First-principles data

We ran TASK on O1 Sr1 (P6₃/mmc) and found that its spectral reflectance at 589 nm is 7.998 %, its refractive index at 589 nm is 1.789, its extinction coefficient k at 589 nm is 0.000, its refractive index at 193 nm is 2.157 and its extinction coefficient k at 193 nm is 0.190. In experiments on O1 Sr1 (Fm-3m), the refractive index is 1.87 (average index).